Computed values

Ba3Ga2Ge2 [Immm], (010) face, 7.5 Å film
functional: HSE06
remark: doubtful: it includes the strain energy of another functional's geometry
surface formation energy: 0.83 J m-2

PbHfO3 [P21/m], (010) surface, 8.6 Å film
functional: HSE06
surface formation energy: 0.76 J m-2